Computed values

With DFT-PBEsol, we obtain for Ti on the Sc site at the coincidence interface between Al3Sc(111) and O-terminated α-quartz SiO2(0001) (0.87 nm² of interface per solute atom, surface cell ratio 3:4, relative rotation 30°, residual SiO2 strain 1.7% / 1.7%) (remark: not checked against measurements; an idealized interface, with no sites tried inside the SiO2; the partner has distorted; a lower structure may exist) a segregation energy at the most stable site, relative to a substitutional site in bulk Al3Sc (negative = favorable segregation) of -0.21 eV. Calculations on a near-interface hydrogen interstitial in a-HfO2/ML-WSe2 (0.4 Å deep on the ML WSe2 side of interface 2, +1 charge state bonded to 1 O, -1 charge state bonded to 2 Hf) with TASK (remark: one site in one model; shallow levels aren't counted) yield a charge state of lowest formation energy for EF from Ev to Ec of monolayer WSe2 of 1 e. With B2GP-PLYP-D3(BJ)//ωB97X-D3(BJ), we obtain for the gas-phase ion-pair formation e⁻ + NbF5(PMe3) → NbF4(PMe3)⁺ + F⁻ + e⁻ (remark: not checked against measurements) a thermochemical threshold Eth(0 K) of 8.63 eV. Calculations on a free-standing (011) film of 8 cation layers cut from polar orthorhombic (Pca21) Hf0.5Zr0.5O2 (polar axis c, Hf and Zr in alternate planes, at +1.5% biaxial strain, bare) with PBEsol on r²SCAN+rVV10 geometries (remark: not checked against measurements; includes the effect of the field from its faces' net charge; it may have no barrier to the lower form; only metastable) yield a slab excess energy over the equally strained bulk, divided by the combined area of both faces of 1.754 J/m2 and a total energy referenced to the zero-strain bulk monoclinic phase (space group P21/c) of 602.6 meV per cation. Calculations on grain-boundary diffusion of Si along the (10-12)[1-210] symmetric tilt boundary of hcp Ru with RPBE (remark: the same calculation in r2SCAN missed its lab check) yield a ΔE for moving the solute from its most stable bulk Ru site to the segregation site (negative = downhill) of -1.00 eV. Calculations on a Cl atom (bonded to Si; accepting 2 H bonds from O) of intact adsorbed SiH3Cl on a-HfO2 with OH coverage of 6.7 nm⁻² (coverage 0.84 × 10¹⁴ cm⁻²) with HSE06 ΔSCF on r²SCAN+rVV10 geometries (remark: not checked against measurements; one small patch, and a learned potential made the glass; at best metastable, as a reacted form is lower) yield a ΔBE(Cl 2p3/2) vs. Cl bonded to Si in SiH3Cl(g) of -3.51 eV. With DFT-PBEsol, we obtain for the band of the Mo-C stretch of CH bonded to two C and Mo (mixed with the symmetric Mo-C stretch of CH bonded to two C and two Mo; one mode per cell) at the reacting site after the step C5H5* → C5H4* + H* (earlier: Cp is adsorbed alone) on Mo(110) (clean) (1.1 nm² supercell) (remark: not checked against measurements; the product may have lower forms) an infrared intensity per cell for polarization perpendicular to the surface of 0.9 km/mol. With DFT-PBEsol, we obtain for the band of the skeletal bend at CH bonded to two C (the 2nd highest in wavenumber of 3 such; one mode per cell) at the reacting site after the step N-H* + SiPh(OMe)3 → N-SiPh(OMe)2* + MeOH on β-Si3N4(0001) surface terminated with 6.0 NH2 and 6.0 NH per nm² (1.5 nm² supercell) (remark: such values missed their lab check in r2SCAN+rVV10; the product may have lower forms) a harmonic vibrational frequency of 608 cm^-1. With DFT (r2SCAN), we obtain for substitutional carbon on the oxygen site in hexagonal La2O3 (total spin moment of 1 μB in the +1 charge state and 2 μB in the 0 charge state, with a metastable structure in the 0 charge state) (remark: one charge is never the lowest (negative U); from an extrapolated curve; such barriers missed their lab check, and real ones can be far lower) a ΔEb for electron capture, q = +1 (classical, from potential energy curves along the configuration coordinate) of 0.05 eV and an Eb (Marcus), electron capture, q = +1 of 0.06 eV. Calculations on the etch step (*Si)GeH2Cl + H2O(g) → *SiH + GeH2Cl(OH)(g) (H2O breaking the last Ge-Si back bond) on hydrogen-terminated silicon (111) with one Si-H bond per top-layer atom (1.15 nm² supercell) with HSE06-D3(BJ)//r²SCAN+rVV10 (remark: r2SCAN+rVV10 missed its lab check on barriers; a lower path may exist) yield an activation energy Ea with respect to the adsorbed reactant state of 1.85 eV, a transition-state energy minus the sum of the isolated reactant energies of 1.62 eV and a ΔE‡_rev (adsorbed products → TS) of 1.40 eV. Calculations on a fluorine–scandium defect pair (F(O)–Sc(Zr)) in m-O2Zr (charge +1, spin 1/2, on the O site with 3 Zr at a mean 2.09 Å, about C1 symmetry, nucleus: Sc with 6 O at 2.08 to 2.22 Å and 1 F at 2.19 Å, part of the defect, 2.16 Å from the atom with the most spin) with hybrid DFT (HSE06) (remark: transition-metal guests' couplings missed their lab check) yield a Fermi contact hyperfine coupling of ⁴⁵Sc of -12.0 MHz and a ⁴⁵Sc dipolar hyperfine coupling constant T (A∥ = a_iso + 2T) of -0.29 MHz. Calculations on the reaction Rh(acac)(cod)* → Rh(acac)* + cod* on Rh(111) precovered with 11.4 Al per nm² (1.57 nm² cell, acac: acetylacetonate, cod: 1,5-cyclooctadiene) with optB88-vdW//rev-vdW-DF2 (remark: the same calculation in rev-vdW-DF2 missed its lab check on clean surfaces' barriers; the layer has a lower arrangement that the search missed; the barrier may be far too high, as the path may not begin at the reactant's lowest pose; the saddle has no imaginary mode on a rigid slab; the surface itself rearranges; the search may have missed a lower arrangement of the layer; the clean surface's value is doubtful; it binds differently on the clean surface) yield a transition-state energy relative to that on the clean surface, both referenced to the gas phase of -2.15 eV.